Computed values

formula & system & functional & remark & log10 of the uptake rate on TiN(100) over that on Si3N4 (150 °C) & log10 of the uptake rate on TiN(100) over that on Si3N4 (250 °C) \\
\hline
clean (100) face of TiN versus amorphous Si3N4 carrying 4.3 NH2 and 4.3 NH groups per square nanometer & initial uptake of RuO4 after the inhibitor pyridine (100 Pa; a layer with a one-molecule gap in each cell wherever it stays), under 10 Pa of precursor & transition-state theory on rev-vdW-DF2//r²SCAN+rVV10 (no better than guessing on published processes) & this method missed its lab check on sticking probabilities; first steps on ideal surfaces, not a film's selectivity; one patch of a glass that a learned potential made; the slab has a lower form; this approach missed its lab check on selectivity; uptake on TiN(100) may be too high & 9.5 & 9.0 \\